- Hf2V2Si3Ge (Pm): r2SCAN+rVV10 (remark: doubtful: it includes the strain energy of another functional's geometry) formation energy per atom -0.52 eV atom⁻¹
- BaSrIn2O5 (Cc): PBE formation energy per atom -2.07 eV atom⁻¹
- Pb2ScTaO6 (Pmm2): rev-vdW-DF2 formation energy per atom -2.56 eV atom⁻¹
- Sr2ZrRuO6 (P4/mmm): PBE formation energy per atom -2.52 eV atom⁻¹
- BiFeO3 (R3m): r2SCAN (remark: doubtful: it includes the strain energy of another functional's geometry) formation energy per atom -1.48 eV atom⁻¹
- LiBrF (I4/mmm): PET-MAD-S 1.6+D3(BJ) (machine-learned potential) formation energy per atom -1.93 eV atom⁻¹
- CoNi2Al2 (I4/mmm): WC (remark: doubtful: it includes the strain energy of another functional's geometry) formation energy per atom -0.51 eV atom⁻¹
- NbSiC2 (P63mc): PET-MAD-S 1.6 (machine-learned potential) formation energy per atom -0.01 eV atom⁻¹
- CrNbC2 (P4/mmm): PBEsol formation energy per atom -0.16 eV atom⁻¹
- NbRuIrCo (Pmmm): PBEsol formation energy per atom -0.34 eV atom⁻¹
- BaFe2SnO6 (P4/mmm): PW91 (remark: doubtful: it includes the strain energy of another functional's geometry) formation energy per atom -1.63 eV atom⁻¹
- Si3Ge3P8 (Pm): PBE formation energy per atom 0.12 eV atom⁻¹
- Sc3CdC (Pm-3m): PBE formation energy per atom -0.49 eV atom⁻¹
- ordered Sn0.25Ge0.125Si0.625 (Pm): PBEsol formation energy per atom 0.13 eV atom⁻¹
- GeSb2S2Te2 (Cm): LDA (remark: doubtful: it includes the strain energy of another functional's geometry) formation energy per atom -0.08 eV atom⁻¹
- Al4TeSeS2 (Fmm2): SCAN (remark: doubtful: it includes the strain energy of another functional's geometry) formation energy per atom -0.48 eV atom⁻¹
- Ti4Al2CO (P-3m1): MACE-MPA-0 (machine-learned potential) formation energy per atom -1.11 eV atom⁻¹
- CdHgZnTe3 (P3m1): PBE formation energy per atom -0.34 eV atom⁻¹
- HfO2 (Pbcn): SevenNet-l3i5 (machine-learned potential) formation energy per atom -3.54 eV atom⁻¹; vs observed: HfO2 (phase not stated): formation enthalpy -1140 kJ/mol (298 K)
- GaAlNSb (P3m1): PET-OMAD-S (machine-learned potential) formation energy per atom -0.14 eV atom⁻¹
- BeCdSeTe (Amm2): PBEsol formation energy per atom -0.16 eV atom⁻¹
- MoReC2S2 (P2/m): r2SCAN+rVV10 (remark: doubtful: it includes the strain energy of another functional's geometry) formation energy per atom 0.48 eV atom⁻¹
- Zr2TiVSi4 (Pmm2): PBEsol formation energy per atom -0.58 eV atom⁻¹
- TiVO4 (Pc): PBE formation energy per atom -2.68 eV atom⁻¹